Calculated properties

[r2SCAN+rVV10] amorphous organosilicate dielectric (SiCOH) containing one -CH3 group per silicon atom (simulated as Si22C22O33H66), reaction Si-CH3 + H2O → Si-OH + CH4 of one molecule with one Si-CH3 bond, for a single bond of 1.84 Å chosen as representative, the attacked Si having 3 O and 1 C nearest neighbours and the leaving C having 3 H and 1 Si at 111°, 111° and 111° to the bond, before the molecule is introduced (remark: the glass is a bond-switching model): QTAIM charge of the attacked Si center = 3.16 e, net atomic charge of the leaving C from Bader analysis = -0.76 e
[HSE06//r2SCAN+rVV10] initially bare β-Si3N4(10-10), after replacing 2 N by 3 O at 2.3 places per nm², reaction 2 N(surface) + 3/2 O2(g) → 3 O(surface) + N2(g), 1.32 nm² cell (remark: not checked against measurements; a rebuilt layer, which a real surface needn't reach): mean differential reaction energy over the range from zero to this coverage = -12.57 eV
[DFT (LDA)] polar Pca2₁ phase of HfO2 with 6.25 cat.% Er and compensating vacancies on 1.56% of O sites, single-domain (111) epitaxial film at -2% in-plane biaxial strain, single Hf30Er2O63 SQS, 1 ∥ long axis, 3 ∥ polarization defined relative to the fluorite phase (remark: not checked against measurements): piezoelectric stress constant e33 = -1.77 C m⁻², piezoelectric stress constant e31 = -0.74 C m⁻², piezoelectric stress constant e32 = -1.42 C m⁻², piezoelectric stress constant e15 = -0.03 C m⁻², piezoelectric stress constant e24 = 0.76 C m⁻²
[TASK on r2SCAN+rVV10 geometries] short-circuited Mo(110)/Hf0.5Zr0.5O2(001)/Mo(110) capacitor with a polar Pca2_1 film, 8 cation planes thick, ordered alloy, bcc Mo strained to fit the film, abrupt single-domain model, polarization counted from cubic fluorite, with W in place of all the outermost cations and 1 O added for each outermost cation at its top interface, at the top electrode (remark: the same calculation in r2SCAN+rVV10 missed its lab check; includes any change in the interface's bonding): switching-induced shift of the electron injection barrier (P away from minus toward the electrode) = 0.86 eV